Calculated properties

| Crystal | Symmetry | System | Functional | Remark | Upper cutoff frequency for 50% of the cumulative phonon thermal conductivity [THz] | Phonon mean free path (MFP) at which cumulative κ reaches 50% of the total [nm] |
|---|---|---|---|---|---|---|
| alpha-Ga2O3 | R-3c | Cu on Ga's site, neutral, 2 unpaired electrons, 1e20 defects/cm³, 300 K, relaxation-time approximation | PBEsol (partly with r2SCAN force constants) + T-matrix and Boltzmann transport | the same calculation in r2SCAN missed its lab check; leaves out scattering by the defect's spin or reorientation | 2.5 | 67 |
| 4H-SiC | P63mc | La on C's site, 4H polytype, hexagonal (h) C site, charge +2, 1 unpaired electron, La relaxed off the site, no free-carrier scattering, 1e20 defects/cm³, 300 K, relaxation-time approximation | HSE06 (partly with r2SCAN force constants) + T-matrix and Boltzmann transport | the same calculation in r2SCAN missed its lab check on dopants that give free carriers; the defect's scattering is probably a little low; leaves out scattering by the defect's spin or reorientation; from a small supercell, whose images affect the defect strongly | 2.4 | 420 |